Calculated properties

Formula; Space group; System; Theory; Result
Al2CS; R-3m; -; r²SCAN+rVV10; "ρ_calc 2.65 g/cm^3; decomposition energy (negative if stable) -27 meV atom⁻¹; E_coh 5.30 eV per atom"
Mn₂Co₃Ga; Cmmm; -; r2SCAN; "ρ_calc 8.59 g/cm^3; decomposition energy (negative if stable) 44 meV atom⁻¹; E_coh 4.06 eV per atom; N(EF) 0.56 per eV per atom"
Rb3Nb(O2)4; I-42m; -; r²SCAN+rVV10; "ρ_calc 4.07 g/cm^3; decomposition energy (negative if stable) 73 meV atom⁻¹; E_coh 4.25 eV per atom"
RuNbO₄; C2/m; treated as non-magnetic; r2SCAN; "ρ_calc 6.43 g/cm^3; E_coh 6.04 eV per atom; N(EF) 0.513 per eV per atom"
Zr₅SnSb₃; P6₃/mcm; -; r2SCAN; "ρ_calc 7.84 g/cm^3; decomposition energy (negative if stable) 33 meV atom⁻¹; E_coh 5.13 eV per atom; N(EF) 0.66 per eV per atom"
ZrIrZn; Pnma; -; r2SCAN; "ρ_calc 11.32 g/cm^3; decomposition energy (negative if stable) 86 meV atom⁻¹; E_coh 5.49 eV per atom; N(EF) 0.43 per eV per atom"
Cs₂In₂Sb₃; P2₁/c; -; r²SCAN+rVV10; "ρ_calc 5.26 g/cm^3; decomposition energy (negative if stable) -45 meV atom⁻¹; E_coh 2.70 eV per atom"
AuSbTe; C2/m; -; r²SCAN+rVV10; "ρ_calc 9.12 g/cm^3; decomposition energy (negative if stable) 104 meV atom⁻¹; E_coh 3.05 eV per atom; N(EF) 0.23 per eV per atom"